First-principles data

With PET-OMat-S (machine-learned potential), we obtain for HgTeSe2 (C2/m) (remark: doubtful: it includes the strain energy of another functional's geometry) a formation enthalpy of -0.07 eV per atom.
With PET-OMat-S (machine-learned potential), we obtain for Sc4Ni8Pt8ZnAu3 (Fmm2) a formation enthalpy of -0.57 eV per atom.
With PET-OMat-S (machine-learned potential), we obtain for Cr5Sc (C2/m) a formation enthalpy of 0.23 eV per atom.
With HSE, we obtain for Al6Rh5Ru (Immm) (remark: doubtful: it includes the strain energy of another functional's geometry) a formation enthalpy of -1.33 eV per atom.
With r²SCAN, we obtain for IrCo2Ga (F-43m) a formation enthalpy of -0.16 eV per atom.
With MACE-MPA-0 (machine-learned potential), we obtain for HfTiPt3Ni3 (Fmmm) a formation enthalpy of -0.77 eV per atom.
With r²SCAN, we obtain for Mn2PdNi9 (P4/mmm) (remark: doubtful: it includes the strain energy of another functional's geometry) a formation enthalpy of -0.12 eV per atom.
With r2SCAN+D3(BJ)-ATM, we obtain for Hf4CN3 (P-3m1) a formation enthalpy of -1.68 eV per atom.